Task: estimate the r2SCAN+rVV10 result for a 180° domain wall on the (010) plane of Pca2_1 HfO$_{2}$ (tetragonal motif preserved, 0.5 u.c. polar-layer shift, strains ε$_{aa}$ = -3% and ε$_{bb}$ = 0% transverse to the polarization) (remark: not checked against measurements).
Answer: domain wall energy 393.5 mJ/m², DW motion barrier for a uniform one-step displacement of the whole wall, O confined to its cation tetrahedron 103.5 mJ/m², field needed for barrier-free propagation of the wall as a whole at T = 0 K (oxygen stays in the same cation tetrahedron) 5.8 MV/cm, cross-wall polarization change (O staying in its cation tetrahedron) 116.4 μC cm⁻² and interfacial expansion normal to the DW 6 pm

Q: What does harmonic transition-state theory on optB88-vdW//rev-vdW-DF2 give for the reaction Ta((CH3)3CN)(N(CH3)2)(NH)* → Ta((CH3)3CN)(HN(CH3)2)N* on N-terminated ε-TaN(10-11) (remark: the same calculation in rev-vdW-DF2 missed its lab check on barriers)?
A: The base-10 logarithm of the forward reaction rate constant in s⁻¹ at 200 °C is -3.8, the base-10 logarithm of the forward reaction rate constant in s⁻¹ at 300 °C is -0.9, the base-10 logarithm of the forward reaction rate constant in s⁻¹ at 400 °C is 1.1 and the base-10 logarithm of the reverse reaction rate constant in s⁻¹ at 300 °C is 4.7.

Task: estimate the LAK on r2SCAN geometries result for an O atom (bonded to 3 Ga; 2.87 Å from the defect) at an O vacancy holding one H (charge +1; as H on metal; the missing O was bonded to 3 Ga; nearest metals Ga at 1.8 Å, Ga at 1.9 Å, Ga at 2.4 Å, Ga at 3.3 Å and Ga at 3.6 Å) in amorphous Ga2O3 (remark: such values missed their lab check; a learned potential made the glass).
Answer: NQCC C_Q for ¹⁷O 4.98 MHz

Q: What does r2SCAN give for a (110)-oriented TaC surface (Fm$\bar{3}$m) (C atom 1.50 Å beneath the outermost atom of a slab with a stepped cut, thickness 15.8 Å, in-plane cell 4.46 Å × 6.31 Å) (remark: may depend on the slab's thickness; r2SCAN probably overstates the clean faces' magnetism)?
A: The net Bader charge is -1.79 e and the shortest carbon-tantalum distance is 2.017 Å.

Q: What does HSE06 (partly with r2SCAN force constants) + T-matrix give for substitutional Hf in cubic diamond (C) (zero net charge) (remark: not checked against measurements; from a small supercell, whose images affect the defect strongly)?
A: The frequency of resonant phonon scattering is 3.8 THz.

Task: estimate the scalar-relativistic PBE0 result for the He + Ga system (two neutral atoms in free space) (lowest electronic state found, relative to the separated-atom limit) (remark: not checked against measurements).
Answer: interaction energy ΔE$_{int}$ at 1.3 Å 3.976 eV, interaction energy ΔE$_{int}$ at 1.4 Å 2.800 eV, interaction energy ΔE$_{int}$ at 1.5 Å 2.004 eV, interaction energy ΔE$_{int}$ at 1.6 Å 1.450 eV, interaction energy ΔE$_{int}$ at 1.8 Å 0.770 eV and interaction energy ΔE$_{int}$ at 2 Å 0.405 eV

Task: estimate the r2SCAN on r2SCAN+rVV10 geometries result for an O atom (in C9H17HfN2O3; bonded to O and C; accepting an H bond from O) of the adsorbed product of the step O-Hf(C5H5)(NMe2)2* + O3 → O-Hf(NMe2)2(C5H5O3)* (earlier: HfCp(NMe2)3 binds at O-H and loses NMe2 as HNMe2) on silanol-terminated SiO$_{2}$ (α-cristobalite, (101) face) with 4.9 single ≡Si–OH sites per nm² (θ = 0.61 nm⁻²) (remark: the product may have lower forms; less sure, as electrons probably drifted into a level that the hole pulls down).
Answer: Bader charge on core-ionised O, counting the hole's positive charge -0.33 e and adsorbate's uptake of Bader electrons in response to core ionisation (overstates the charge transfer) 0.09

Task: estimate the HSE06 result for Mo incorporated on the Li sublattice in trigonal NbLiO$_{3}$ (remark: an unsure finite-size correction; a charge may not be stable).
Answer: emission bandwidth at 300 K for hole capture by a center of charge +4 0.79 eV

Q: What does r2SCAN give for an O atom (bonded to 1 In, 2 Ga and 1 Zn; 3.84 Å from the defect) at interstitial H (charge -1; as a hydroxyl; nearest metals Ga at 2.5 Å, Zn at 2.7 Å, In at 2.8 Å, In at 3.1 Å and In at 3.1 Å) in low-density a-InGaZnO$_{4}$ model with ρ = 4.75 g·cm⁻³ (remark: such values missed their lab check; a learned potential made the glass; metals trap two of the electrons, and in HSE06 such forms are almost never as stable as charge +1; includes a lasting rearrangement of the glass)?
A: The NQCC C_Q for ¹⁷O is -3.39 MHz and the quadrupolar asymmetry parameter η$_{Q}$ is 0.64.

Task: estimate the ωB97M-V/SMD//B3LYP-D4 result for intermediate 2 of the aqueous Si(GeH$_{3}$)F$_{2}$-GeH$_{3}$ + HF reaction (Si-Ge bond breaking, cluster model of SiGe) (3 further explicit waters, etchant at 1 mol/L, associative path; at this point: with the bond broken and a new group on the center).
Answer: charge of the central Si in Knizia's intrinsic atomic orbital scheme 1.69 e and intrinsic atomic orbital (IAO) charge of the departing germanium -0.36 e

Task: estimate the harmonic transition-state theory on optB88-vdW//rev-vdW-DF2 result for the reaction NH3* + Cl* → NH2* + HCl* on Si-terminated ZrSi2(021) (axes c < a < b) (remark: the same calculation in rev-vdW-DF2 missed its lab check on barriers).
Answer: log10 of the site-normalized forward rate constant in s⁻¹ at unit coverages, 200 °C 0.7, log10 of the site-normalized forward rate constant in s⁻¹ at unit coverages, 300 °C 2.7, log10 of the site-normalized forward rate constant in s⁻¹ at unit coverages, 400 °C 4.2 and log10 k$_{b}$ (s⁻¹ per site, unit coverages) at 300 °C 9.4

Task: estimate the HSE06 (relaxed in HSE06) + transition-state theory with r2SCAN prefactors result for oxygen vacancy in amorphous indium–gallium–zinc oxide (In:Ga:Zn atomic ratio 3:1:2) (sample #7, 168 atoms) (remark: a learned potential made the glass; not checked against measurements).
Answer: log D (base 10, D in cm²/s) for the +2 charge state at 100 °C -23.6, log D (base 10, D in cm²/s) for the +2 charge state at 200 °C -18.9, log D (base 10, D in cm²/s) for the +2 charge state at 300 °C -15.8 and log D (base 10, D in cm²/s) for the +2 charge state at 400 °C -13.7